With DD-PBE0 on HSE06 geometries, we obtain for a tin-on-aluminum substitution (Sn_Al) in wurtzite AlN (charge 0, spin 1/2, about Cs symmetry, nucleus: Al with 4 N at 1.89 to 1.90 Å, 5.22 Å from the atom with the most spin) (remark: this charge is never the stable one; rough, as it's sensitive to the k-mesh; the isotropic part lacks core polarization) a ²⁷Al isotropic hyperfine coupling constant of 9.99 MHz and a ²⁷Al anisotropic hyperfine constant b (A∥ = a + 2b) of 0.32 MHz.

With HSE, we obtain for a zirconium-on-aluminum substitution neighboring a lanthanum-on-aluminum substitution (Zr_Al–La_Al) in corundum (Al2O3) (charge +2, spin 1/2, about C1 symmetry, nucleus: Al with 6 O at 1.78 to 2.03 Å, 1.97 Å from the atom with the most spin) (remark: the isotropic part lacks core polarization) a ²⁷Al isotropic hyperfine coupling constant of -13.6 MHz and a ²⁷Al anisotropic hyperfine constant b (A∥ = a + 2b) of 0.64 MHz.